Computed values

| Crystal | Space group | Case | Theory | Calculated direct gap E<sub>g</sub>,dir [eV] | Hole effective mass (harmonic mean over directions) [m₀] | Strain energy E<sub>s</sub> [meV atom⁻¹] | Direction-averaged in-plane stress σ<sub>ip</sub> (positive for tension) [GPa] |
|---|---|---|---|---|---|---|---|
| orthorhombic K<sub>2</sub>O<sub>4</sub>PTl | #44 | biaxial ε<sub>∥</sub> = +0.75%, (001) plane | HSE06 | 5.069 | 1.215 | 0.245 | 0.514 |